Mo3Te2Se4 (P3m1) was studied in r2SCAN+rVV10 shifted to the HSE06 gap, where its calculated onset above band gap equals 0.63 eV, its onset of direct absorption at 10 per μm equals 1.69 eV, its direct absorption at 589 nm equals 25 per μm and its efficiency of an ideal solar cell 0.5 μm thick by direct absorption equals 15.9 %.
Within DFT-r2SCAN, AcBeGaO4 (#82) is found to have a distance to the next valence band of 0.00 eV.